Relaxed structures from a DFT study of interstitial C near the interface of nitrided SiO2 on the polar faces of 4H-SiC

They can include metastable forms and reference structures, such as a clean host or a free molecule. Learned potentials proposed many of the starting structures, and made any amorphous part.

A periodic cell (C84H3N13O62Si122, charge -1, net moment 1 μB), relaxed in r2SCAN:
284
Lattice="11.0972 0 0 -0.4268 11.089 0 -0.4669 -0.38 26.8402" pbc="T T T"
C 7.984 0.712 0.546
C 2.025 2.072 0.719
C 3.284 7.301 0.71
C 0.204 7.963 0.702
C 10.127 2.953 0.8
C 6.339 6.526 0.769
N 5.004 1.389 0.928
C 1.214 5.072 0.867
N 8.375 8.797 0.894
N 5.405 9.576 0.872
N 2.449 10.261 0.948
N 10.543 10.983 0.902
N 7.094 3.62 0.976
N 4.193 4.296 0.98
N 9.25 5.838 1.014
Si 9.727 1.147 1.312
Si 5.027 7.864 1.292
Si 1.993 8.563 1.346
Si 10.045 9.302 1.309
Si 7.103 10.018 1.261
Si 1.576 0.336 1.367
Si 6.681 1.913 1.355
Si 3.757 2.6 1.369
Si 0.762 3.345 1.429
Si 8.776 4.148 1.438
Si 5.842 4.788 1.448
Si 2.944 5.526 1.435
Si 8.048 7.088 1.415
Si 4.139 10.768 1.369
Si -0.158 6.263 1.476
C 9.684 1.145 3.214
C 6.712 1.867 3.245
C 4.996 7.782 3.206
C 1.994 8.508 3.238
C 10.127 9.251 3.217
C 7.13 10.038 3.188
C 1.579 0.389 3.253
C 3.715 2.602 3.263
C 0.748 3.345 3.294
C 8.833 4.099 3.302
C 5.858 4.837 3.31
C 2.885 5.573 3.301
C -0.117 6.298 3.324
C 7.982 7.067 3.286
C 4.144 10.743 3.254
Si 6.28 0.15 3.883
Si 3.29 0.88 3.897
Si 0.301 1.616 3.888
Si 8.409 2.363 3.895
Si 5.429 3.098 3.907
Si 2.456 3.839 3.921
Si 10.55 4.57 3.928
Si 7.559 5.338 3.931
Si 4.586 6.072 3.916
Si 1.595 6.796 3.917
Si 9.692 7.549 3.914
Si 6.702 8.307 3.87
Si 3.713 9.015 3.873
Si 0.724 9.749 3.882
Si 8.838 10.499 3.852
C 6.283 0.147 5.779
C 3.296 0.882 5.787
C 0.303 1.619 5.775
C 8.416 2.36 5.785
C 5.438 3.101 5.793
C 2.454 3.843 5.803
C 10.554 4.576 5.801
C 7.563 5.332 5.807
C 4.587 6.071 5.8
C 1.595 6.799 5.803
C 9.694 7.545 5.795
C 6.7 8.29 5.777
C 3.718 9.011 5.777
C 0.732 9.745 5.775
C 8.838 10.491 5.753
Si 1.583 0.383 6.397
Si 9.694 1.119 6.398
Si 6.713 1.867 6.423
Si 3.735 2.607 6.421
Si 0.741 3.345 6.414
Si 8.84 4.092 6.414
Si 5.859 4.831 6.432
Si 2.884 5.573 6.429
Si -0.121 6.31 6.413
Si 7.985 7.057 6.428
Si 5 7.791 6.431
Si 2.015 8.521 6.431
Si 10.12 9.27 6.411
Si 7.133 10.007 6.412
Si 4.151 10.738 6.412
C 1.586 0.382 8.266
C 9.697 1.113 8.274
C 6.715 1.868 8.309
C 3.744 2.608 8.296
C 0.745 3.349 8.29
C 8.838 4.096 8.282
C 5.859 4.827 8.316
C 2.892 5.572 8.306
C -0.122 6.312 8.28
C 7.992 7.049 8.316
C 5.001 7.782 8.322
C 2.014 8.523 8.326
C 10.118 9.274 8.294
C 7.131 10.002 8.302
C 4.156 10.735 8.297
Si -0.109 -0.097 8.938
Si 7.995 0.635 8.941
Si 2.042 2.09 8.893
Si 10.104 2.846 8.873
Si 7.144 3.597 8.944
Si 1.178 5.107 8.902
Si 9.286 5.811 8.944
Si 0.284 8.03 8.938
Si 8.416 8.779 8.945
Si 2.442 10.267 8.933
Si 5.008 1.366 8.951
Si 4.157 4.331 8.964
Si 6.284 6.551 8.962
Si 3.299 7.288 8.986
Si 5.425 9.501 8.959
C 2.053 2.083 10.748
C 10.102 2.842 10.718
C -0.103 -0.088 10.842
C 7.999 0.635 10.833
C 5.008 1.351 10.847
C 7.16 3.596 10.834
C 1.189 5.118 10.759
C 9.307 5.805 10.842
C 0.257 8.031 10.818
C 8.412 8.784 10.831
C 2.437 10.286 10.81
C 4.167 4.326 10.867
C 6.295 6.543 10.853
C 3.286 7.289 10.914
C 5.42 9.483 10.856
Si 0.746 3.348 11.16
Si 9.717 1.151 11.447
Si 8.889 4.072 11.448
Si 8.022 7.045 11.448
Si 1.958 8.571 11.402
Si 1.593 0.415 11.513
Si 6.713 1.871 11.451
Si 3.722 2.587 11.471
Si 5.888 4.816 11.492
Si 2.863 5.535 11.532
Si -0.075 6.297 11.516
Si 5.013 7.757 11.54
Si 10.108 9.291 11.488
Si 7.122 10.002 11.466
Si 4.14 10.703 11.5
C 0.747 3.345 12.88
C 1.673 8.832 13.146
C 9.723 1.183 13.342
C 6.702 1.874 13.316
C 8.091 7.034 13.302
C 7.098 10.012 13.347
C 3.72 2.54 13.371
C 8.936 4.054 13.364
C 5.951 4.799 13.398
C 2.906 5.371 13.449
C 5.133 7.671 13.444
C 10.02 9.342 13.39
C 4.138 10.644 13.406
C 1.559 0.493 13.51
C -0.03 6.27 13.477
Si 0.347 1.875 13.908
Si 8.419 2.37 13.932
Si 2.256 3.658 13.885
Si -0.338 4.404 13.913
Si 7.701 5.323 13.936
Si 6.252 0.156 13.96
Si 3.329 0.834 14.031
Si 5.439 3.104 13.997
Si 9.748 7.582 13.987
Si 6.821 8.235 13.98
Si 8.764 10.572 13.954
Si 4.618 5.931 14.063
Si 0.564 9.88 14.096
C 2.395 8.115 14.156
Si 3.992 8.904 14.227
Si 1.686 6.481 14.309
C 0.758 3.302 15.201
H 6.833 8.255 15.459
O 8.39 2.218 15.573
O 7.953 5.444 15.554
O 8.533 10.762 15.59
N 6.3 0.428 15.702
O 3.62 0.961 15.658
O 4.616 5.688 15.71
N 9.536 7.74 15.691
N 5.365 3.094 15.761
N 0.707 9.419 15.791
O 3.894 8.993 15.868
N 1.67 6.568 16.04
Si 2.254 8.381 16.059
Si 7.916 0.783 16.2
Si 5.041 1.456 16.309
H 0.748 3.276 16.289
Si 9.002 6.296 16.46
Si 5.021 4.49 16.745
Si -0.567 8.733 16.725
O 10.323 5.373 16.778
Si 0.589 6.177 17.284
O 2.416 8.435 17.708
O 7.918 0.908 17.781
O 3.904 3.936 17.832
O 6.129 5.135 17.755
O 8.214 6.758 17.768
O -0.043 7.604 17.781
O 9.79 9.673 17.836
O 4.891 1.522 17.928
Si 6.869 6.343 18.534
O 1.102 5.584 18.726
O 5.953 7.669 18.675
Si 3.969 2.596 18.753
O 0.228 0.681 18.861
O 2.484 2.003 18.964
Si 2.406 8.852 19.228
Si 9.992 10.462 19.216
Si 7.603 0.38 19.263
O 6 10.349 19.282
O 2.026 10.429 19.33
Si 1.693 0.745 19.556
Si 5.485 8.847 19.68
O 8.97 -0.277 19.779
O 3.895 8.78 19.861
O 7.41 5.839 19.971
O 7.385 1.715 20.149
Si 0.65 6.407 20.069
O 1.417 7.854 20.077
O 4.589 2.812 20.227
O 10.106 6.259 20.185
O -0.402 9.811 20.571
O 8.903 3.886 20.842
Si 8.781 5.52 20.769
O 6.128 8.487 21.12
O 1.421 0.857 21.172
Si 7.896 2.708 21.331
O 1.165 5.696 21.44
Si 5.103 2.631 21.741
Si 0.197 10.676 21.824
O 6.528 3.392 21.897
O 5.411 1.09 22.167
O 7.569 10.425 22.151
O 8.553 6.068 22.266
O 8.624 1.84 22.498
Si 6.561 9.213 22.474
O 10.507 0.055 22.767
O 3.971 3.151 22.762
O 1.236 9.911 22.814
Si 8.948 0.328 22.987
Si 1.274 5.81 23.031
O 5.294 9.824 23.27
O 7.299 8.149 23.397
Si 5.261 0.253 23.542
Si 7.702 6.604 23.5
O 2.342 6.94 23.472
O 1.808 4.396 23.583
O 6.37 5.701 23.688
O -0.115 6.162 23.765
O 3.699 0.241 23.879
Si 3.167 3.681 24.048
Si 2.016 10.371 24.162
O 8.601 0.014 24.56
O 4.583 7.335 24.73
O 6.123 0.884 24.786
O 4.174 4.698 24.805
O 8.606 6.575 24.826
Si 2.985 7.547 24.811
Si 5.277 5.872 24.851
O 2.565 9.082 24.947
O 1.486 0.145 25.133
O 2.643 2.542 25.072
Si 10.093 6.076 25.111
O -0.057 2.187 25.212
O 8.264 2.372 25.35
Si 7.591 0.871 25.508
O 9.948 4.489 25.464
Si 1.415 1.667 25.684
Si 9.723 2.927 25.822
O 2.511 6.723 26.136
O -0.307 7.163 26.135
O 6.124 5.864 26.221
H 0.79 4.703 26.616

A periodic cell (C84H3N13O62Si122, charge -2), relaxed in r2SCAN:
284
Lattice="11.0972 0 0 -0.4268 11.089 0 -0.4669 -0.38 26.8402" pbc="T T T"
C 7.975 0.712 0.544
C 2.019 2.077 0.702
C 3.278 7.3 0.696
C 0.199 7.962 0.683
C 10.12 2.952 0.793
C 6.331 6.525 0.757
N 4.996 1.39 0.916
C 1.206 5.074 0.858
N 8.358 8.795 0.873
N 5.393 9.575 0.858
N 2.438 10.263 0.928
N 10.531 10.985 0.881
N 7.088 3.619 0.965
N 4.187 4.296 0.965
N 9.242 5.837 0.999
Si 9.719 1.146 1.314
Si 5.019 7.862 1.289
Si 1.984 8.564 1.337
Si 10.028 9.302 1.291
Si 7.09 10.014 1.262
Si 1.566 0.342 1.354
Si 6.67 1.914 1.358
Si 3.751 2.601 1.368
Si 0.756 3.349 1.427
Si 8.768 4.149 1.438
Si 5.835 4.786 1.443
Si 2.937 5.526 1.431
Si 8.039 7.087 1.411
Si 4.127 10.769 1.365
Si -0.167 6.266 1.472
C 1.564 0.407 3.224
C 9.67 1.148 3.208
C 6.7 1.866 3.241
C 4.989 7.779 3.192
C 1.979 8.514 3.223
C 10.102 9.254 3.186
C 7.114 10.039 3.181
C 4.13 10.744 3.241
C 3.704 2.601 3.255
C 0.737 3.353 3.284
C 8.824 4.101 3.297
C 5.851 4.836 3.301
C 2.878 5.573 3.288
C -0.126 6.304 3.313
C 7.974 7.068 3.279
Si 0.69 9.773 3.847
Si 6.263 0.149 3.886
Si 3.272 0.877 3.894
Si 0.286 1.627 3.888
Si 8.396 2.366 3.897
Si 5.417 3.098 3.908
Si 2.445 3.839 3.921
Si 10.541 4.579 3.931
Si 7.551 5.34 3.932
Si 4.578 6.069 3.913
Si 1.588 6.795 3.915
Si 9.685 7.557 3.914
Si 6.691 8.307 3.872
Si 3.707 9.014 3.864
Si 8.82 10.501 3.854
C 0.671 9.796 5.699
C 6.256 0.143 5.778
C 3.273 0.874 5.78
C 0.277 1.641 5.768
C 8.397 2.367 5.783
C 5.424 3.096 5.79
C 2.443 3.839 5.795
C 10.544 4.593 5.8
C 7.556 5.334 5.806
C 4.585 6.059 5.79
C 1.598 6.798 5.794
C 9.689 7.557 5.792
C 6.689 8.286 5.772
C 3.711 8.998 5.754
C 8.809 10.498 5.752
Si 1.95 8.58 6.34
Si 1.551 0.401 6.402
Si 9.674 1.126 6.402
Si 6.695 1.86 6.424
Si 3.718 2.594 6.42
Si 0.727 3.362 6.426
Si 8.835 4.098 6.417
Si 5.855 4.823 6.437
Si 2.89 5.564 6.434
Si -0.118 6.332 6.426
Si 7.986 7.061 6.432
Si 4.988 7.773 6.434
Si 10.099 9.284 6.432
Si 7.106 10.005 6.422
Si 4.118 10.718 6.419
C 1.672 8.884 8.066
C 1.524 0.489 8.27
C 9.664 1.129 8.277
C 6.697 1.854 8.309
C 3.742 2.558 8.291
C 0.734 3.4 8.301
C 8.838 4.1 8.286
C 5.875 4.797 8.322
C 2.951 5.452 8.292
C -0.105 6.336 8.284
C 8.017 7.042 8.318
C 5.069 7.719 8.312
C 10.025 9.299 8.315
C 7.072 9.993 8.312
C 4.115 10.696 8.305
Si -0.143 -0.086 8.934
Si 7.969 0.621 8.937
Si 4.991 1.323 8.943
Si 2.011 2.135 8.895
Si 10.104 2.857 8.874
Si 7.149 3.578 8.945
Si 1.207 5.157 8.919
Si 9.308 5.818 8.94
Si 2.357 10.324 8.915
Si 4.181 4.247 8.959
Si 6.338 6.521 8.958
Si 0.28 8.063 8.957
Si 8.374 8.792 8.952
Si 5.371 9.454 8.968
Si 3.531 7.016 9.136
C 2.236 8.115 9.197
C 10.097 2.84 10.727
C 7.983 0.623 10.839
C 5.002 1.335 10.839
C 2.039 2.089 10.758
C 7.155 3.577 10.841
C 1.197 5.125 10.785
C 9.295 5.79 10.844
C 2.401 10.303 10.844
C -0.123 -0.089 10.851
C 4.179 4.263 10.875
C 6.333 6.515 10.861
C 0.183 8.036 10.892
C 8.388 8.782 10.85
C 5.394 9.451 10.872
C 3.454 7.094 11.038
Si 2.041 8.432 11.085
Si 0.742 3.356 11.171
Si 9.707 1.144 11.441
Si 6.699 1.857 11.446
Si 8.878 4.063 11.444
Si 1.58 0.404 11.511
Si 3.712 2.56 11.473
Si 5.884 4.8 11.491
Si -0.106 6.305 11.501
Si 8.023 7.04 11.453
Si 10.096 9.289 11.504
Si 7.099 9.988 11.466
Si 4.109 10.703 11.461
Si 2.89 5.465 11.577
Si 5.058 7.706 11.58
C 0.74 3.323 12.901
C 9.719 1.17 13.348
C 6.682 1.872 13.322
C 8.016 7.053 13.328
C 3.689 2.584 13.392
C 8.906 4.046 13.37
C 5.913 4.818 13.417
C 1.98 8.461 13.352
C 10.104 9.319 13.418
C 7.111 10.006 13.364
C 4.129 10.695 13.36
C 1.582 0.409 13.509
C 2.838 5.455 13.505
C -0.117 6.245 13.466
C 5.013 7.717 13.492
Si 6.243 0.143 13.95
Si 0.354 1.825 13.914
Si 8.404 2.357 13.93
Si 2.213 3.71 13.936
Si -0.367 4.38 13.918
Si 7.673 5.325 13.938
Si 3.664 8.957 13.921
Si 3.325 0.862 14.014
Si 5.42 3.112 13.995
Si 9.697 7.579 13.967
Si 6.727 8.264 14.021
Si 0.744 9.708 14.043
Si 8.808 10.554 13.962
Si 4.568 5.958 14.089
Si 1.588 6.749 14.067
C 0.72 3.272 15.224
H 6.799 8.277 15.502
O 8.374 2.2 15.578
O 7.96 5.443 15.564
O 3.513 8.948 15.57
O 8.55 10.747 15.606
N 6.292 0.401 15.707
O 3.626 0.952 15.653
O 4.594 5.689 15.742
N 9.525 7.765 15.691
N 5.37 3.09 15.771
N 0.744 9.431 15.832
N 1.642 6.793 15.881
Si 7.912 0.76 16.193
Si 5.045 1.449 16.298
H 0.693 3.239 16.313
Si 2.146 8.441 16.273
Si 9.002 6.314 16.443
Si 5.026 4.482 16.745
O 10.366 5.438 16.743
Si -0.599 8.77 16.703
Si 0.626 6.262 17.182
O 7.912 0.881 17.781
O 6.138 5.135 17.756
O 8.233 6.759 17.773
O 0.033 7.682 17.756
O 2.587 8.441 17.822
O 9.762 9.68 17.839
O 4.895 1.504 17.926
O 3.919 3.932 17.85
Si 6.883 6.335 18.528
O 1.171 5.659 18.623
O 5.959 7.662 18.696
O 0.281 0.65 18.836
Si 3.996 2.586 18.755
O 2.509 2 18.993
Si 10.008 10.466 19.215
Si 7.623 0.386 19.274
O 6.034 10.335 19.33
Si 2.469 8.86 19.352
O 2.08 10.431 19.406
Si 1.718 0.744 19.58
Si 5.536 8.83 19.735
O 9.005 -0.235 19.798
O 7.433 5.82 19.957
Si 0.685 6.389 20.019
O 3.949 8.777 19.995
O 7.407 1.73 20.149
O 10.142 6.225 20.129
O 1.438 7.847 20.108
O 4.629 2.805 20.223
O -0.385 9.807 20.565
Si 8.807 5.526 20.756
O 8.927 3.894 20.868
O 6.222 8.444 21.144
O 1.397 0.872 21.182
Si 7.919 2.709 21.343
O 1.187 5.663 21.39
Si 5.128 2.616 21.74
Si 0.198 10.671 21.83
O 6.549 3.384 21.912
O 5.437 1.073 22.153
O 8.576 6.133 22.229
O 7.582 10.43 22.16
O 8.654 1.837 22.499
Si 6.596 9.206 22.501
O 3.984 3.122 22.749
O 10.513 0.031 22.781
O 1.255 9.907 22.795
Si 8.959 0.327 23.007
Si 1.284 5.793 22.991
O 5.301 9.809 23.25
O 2.333 6.936 23.439
O 7.334 8.166 23.448
Si 5.275 0.24 23.532
O 1.831 4.384 23.537
Si 7.726 6.612 23.494
O 6.392 5.709 23.662
O -0.107 6.13 23.73
O 3.711 0.233 23.855
Si 3.18 3.669 24.031
Si 2.028 10.367 24.152
O 8.605 0.009 24.57
O 4.582 7.325 24.666
O 6.133 0.872 24.771
O 4.195 4.688 24.768
Si 5.29 5.872 24.826
O 8.63 6.544 24.81
Si 2.986 7.533 24.786
O 2.573 9.07 24.921
O 1.496 0.145 25.11
O 2.639 2.538 25.05
Si 10.12 6.056 25.098
O -0.064 2.168 25.196
O 8.264 2.367 25.336
O 9.968 4.471 25.444
Si 7.591 0.868 25.522
Si 1.413 1.665 25.679
Si 9.724 2.915 25.822
O 2.531 6.711 26.111
O -0.29 7.154 26.108
O 6.12 5.88 26.201
H 0.787 4.702 26.608

A periodic cell (C84H3N13O62Si122, charge +1, net moment 1 μB), relaxed in r2SCAN:
284
Lattice="11.0972 0 0 -0.4268 11.089 0 -0.4669 -0.38 26.8402" pbc="T T T"
C 7.975 0.709 0.532
C 2.01 2.065 0.713
C 6.329 6.526 0.749
C 3.273 7.295 0.686
C 0.197 7.958 0.677
C 10.116 2.948 0.788
N 4.99 1.385 0.912
C 1.202 5.066 0.855
N 8.361 8.794 0.878
N 5.391 9.574 0.857
N 2.436 10.258 0.935
N 10.529 10.979 0.889
N 7.079 3.617 0.959
N 4.178 4.292 0.966
N 9.236 5.834 0.998
Si 7.09 10.016 1.239
Si 1.562 0.331 1.349
Si 9.715 1.144 1.295
Si 6.667 1.911 1.332
Si 3.743 2.596 1.349
Si 5.014 7.862 1.269
Si 1.981 8.559 1.319
Si 10.032 9.297 1.281
Si 4.125 10.766 1.347
Si 0.749 3.34 1.414
Si 8.761 4.145 1.414
Si 5.827 4.787 1.422
Si 2.931 5.523 1.415
Si 8.035 7.086 1.394
Si -0.171 6.259 1.452
C 1.563 0.385 3.241
C 9.667 1.142 3.202
C 6.694 1.865 3.227
C 3.699 2.6 3.249
C 4.979 7.782 3.191
C 1.979 8.504 3.22
C 10.11 9.247 3.199
C 7.113 10.037 3.174
C 4.128 10.741 3.239
C 0.73 3.344 3.283
C 8.813 4.098 3.285
C 5.84 4.839 3.292
C 2.868 5.573 3.286
C -0.134 6.296 3.305
C 7.964 7.066 3.271
Si 6.683 8.307 3.848
Si 3.696 9.014 3.849
Si 8.82 10.495 3.828
Si 6.263 0.15 3.861
Si 3.273 0.877 3.873
Si 0.284 1.613 3.865
Si 8.389 2.364 3.869
Si 5.414 3.1 3.88
Si 2.439 3.839 3.896
Si 10.528 4.572 3.903
Si 7.54 5.338 3.908
Si 4.568 6.073 3.894
Si 1.576 6.793 3.893
Si 9.674 7.545 3.888
Si 0.706 9.745 3.855
C 8.817 10.488 5.74
C 6.262 0.148 5.77
C 3.276 0.882 5.772
C 0.281 1.617 5.761
C 8.39 2.364 5.766
C 5.422 3.105 5.771
C 2.432 3.845 5.784
C 10.526 4.582 5.784
C 7.538 5.335 5.795
C 4.563 6.074 5.79
C 1.57 6.796 5.788
C 9.669 7.54 5.777
C 6.677 8.292 5.765
C 3.695 9.013 5.764
C 0.71 9.742 5.758
Si 1.565 0.379 6.365
Si 9.665 1.124 6.36
Si 6.689 1.87 6.399
Si 3.721 2.612 6.378
Si 0.712 3.352 6.372
Si 8.813 4.095 6.389
Si 5.835 4.834 6.409
Si 2.859 5.572 6.404
Si -0.146 6.312 6.394
Si 7.96 7.059 6.404
Si 4.977 7.795 6.409
Si 1.991 8.517 6.396
Si 10.097 9.259 6.378
Si 7.111 10.007 6.393
Si 4.13 10.74 6.389
C 9.657 1.123 8.241
C 1.565 0.379 8.259
C 6.685 1.873 8.302
C 3.733 2.619 8.256
C 0.708 3.361 8.252
C 8.808 4.1 8.271
C 5.83 4.833 8.309
C 2.86 5.571 8.297
C -0.151 6.319 8.282
C 7.961 7.055 8.308
C 4.973 7.791 8.314
C 1.987 8.513 8.302
C 10.095 9.255 8.272
C 7.108 10.004 8.301
C 4.131 10.74 8.296
Si 2.025 2.131 8.797
Si 10.076 2.849 8.842
Si 10.927 -0.107 8.851
Si 7.963 0.64 8.922
Si 4.977 1.378 8.931
Si 7.112 3.603 8.926
Si 4.129 4.335 8.941
Si 1.143 5.106 8.88
Si 9.247 5.816 8.92
Si 6.254 6.558 8.94
Si 0.274 8.033 8.932
Si 8.393 8.78 8.932
Si 2.429 10.23 8.897
Si 3.27 7.29 8.954
Si 5.402 9.508 8.95
C 2.043 2.145 10.639
C -0.172 -0.102 10.735
C 10.074 2.845 10.705
C 7.969 0.645 10.832
C 4.97 1.376 10.849
C 7.12 3.605 10.83
C 1.143 5.112 10.76
C 9.253 5.812 10.831
C 6.255 6.558 10.845
C 8.403 8.79 10.843
C 2.42 10.228 10.823
C 4.128 4.33 10.868
C 3.255 7.288 10.878
C 0.265 8.03 10.857
C 5.39 9.505 10.871
Si 1.552 0.443 11.117
Si 0.715 3.339 11.141
Si 9.695 1.151 11.407
Si 6.684 1.883 11.448
Si 8.847 4.073 11.423
Si 7.973 7.057 11.44
Si 3.683 2.598 11.48
Si 5.848 4.832 11.477
Si 2.828 5.549 11.491
Si -0.14 6.289 11.477
Si 4.967 7.765 11.505
Si 1.956 8.513 11.503
Si 10.116 9.291 11.47
Si 7.106 10.011 11.465
Si 4.114 10.749 11.5
C 1.557 0.609 12.881
C 0.749 3.29 12.886
C 9.72 1.16 13.325
C 6.678 1.887 13.327
C 8.894 4.052 13.35
C 7.987 7.061 13.312
C 3.673 2.596 13.444
C 5.893 4.837 13.392
C 2.815 5.504 13.433
C -0.138 6.255 13.441
C 4.954 7.729 13.434
C 1.948 8.503 13.418
C 10.125 9.318 13.417
C 7.113 10.013 13.364
C 4.116 10.723 13.432
Si 8.399 2.362 13.928
Si 2.214 3.745 13.913
Si -0.394 4.407 13.882
Si 7.646 5.33 13.928
Si 6.277 0.166 13.994
Si 0.239 1.9 14.016
Si 5.438 3.143 14.024
Si 9.658 7.572 13.983
Si 6.688 8.265 13.991
Si 3.673 8.976 13.988
Si 8.811 10.545 13.965
Si 4.546 5.966 14.067
Si 1.555 6.709 14.112
C 1.617 0.396 14.196
Si 3.437 0.916 14.248
Si 0.672 9.617 14.272
C 0.719 3.367 15.216
O 7.926 5.422 15.545
H 6.706 8.259 15.472
O 8.475 2.191 15.567
O 3.468 8.885 15.61
O 8.642 10.733 15.605
N 6.409 0.427 15.734
O 4.544 5.679 15.704
N 9.499 7.724 15.701
O 3.816 1.016 15.829
N 5.486 3.146 15.781
N 1.623 6.696 15.896
N 0.735 9.277 15.966
Si 8.03 0.757 16.228
H 0.688 3.328 16.303
Si 5.25 1.529 16.405
Si 8.975 6.259 16.449
Si 2.158 8.307 16.381
O 10.341 5.365 16.698
Si 5.028 4.516 16.757
Si 10.445 8.67 16.807
Si 0.595 6.154 17.221
O 8.015 0.889 17.802
O 3.914 3.912 17.814
O 6.11 5.197 17.753
O 8.246 6.723 17.779
O -0.005 7.561 17.802
O 2.646 8.227 17.888
O 9.725 9.605 17.905
O 5.13 1.618 18.017
O 1.151 5.557 18.642
Si 6.885 6.358 18.562
O 5.996 7.705 18.684
O 0.331 0.583 18.791
Si 4.054 2.601 18.782
O 2.618 1.873 18.898
Si 7.66 0.41 19.305
O 2.087 10.318 19.308
O 6.072 10.356 19.323
Si 10.029 10.446 19.253
Si 2.511 8.763 19.398
Si 1.783 0.659 19.523
O 9.047 -0.195 19.837
Si 5.581 8.853 19.754
O 7.431 5.822 19.973
O 3.993 8.767 20.03
O 10.147 6.198 20.143
Si 0.689 6.312 20.058
O 1.465 7.761 20.135
O 7.41 1.754 20.156
O 4.584 2.892 20.265
O -0.355 9.779 20.58
Si 8.804 5.525 20.786
O 8.922 3.9 20.893
O 1.49 0.812 21.123
O 6.296 8.455 21.137
Si 7.912 2.72 21.371
O 1.19 5.58 21.416
Si 5.113 2.647 21.772
Si 0.241 10.669 21.827
O 6.542 3.396 21.933
O 5.41 1.09 22.139
O 8.573 6.159 22.242
O 7.626 10.43 22.179
O 8.648 1.846 22.52
Si 6.627 9.215 22.51
O 10.559 0.095 22.747
O 3.977 3.137 22.79
O 1.272 9.898 22.808
Si 9.001 0.342 23.01
Si 1.285 5.767 23.017
O 5.303 9.816 23.204
O 2.338 6.92 23.435
Si 5.275 0.24 23.512
Si 7.719 6.621 23.511
O 7.326 8.175 23.484
O 1.817 4.376 23.614
O 6.387 5.712 23.664
O -0.112 6.137 23.728
O 3.722 0.224 23.88
Si 3.181 3.669 24.079
Si 2.038 10.357 24.168
O 8.661 0.023 24.579
O 6.156 0.857 24.747
O 4.58 7.324 24.69
O 4.199 4.686 24.815
Si 5.291 5.872 24.831
O 8.622 6.537 24.828
Si 2.982 7.523 24.783
O 2.566 9.056 24.942
O 1.498 0.131 25.125
O 2.655 2.525 25.095
Si 10.117 6.057 25.091
O -0.06 2.163 25.2
O 8.259 2.377 25.339
Si 7.607 0.868 25.496
O 9.978 4.474 25.455
Si 1.413 1.653 25.679
Si 9.726 2.917 25.808
O 2.515 6.697 26.111
O -0.291 7.153 26.111
O 6.136 5.886 26.203
H 0.783 4.691 26.605
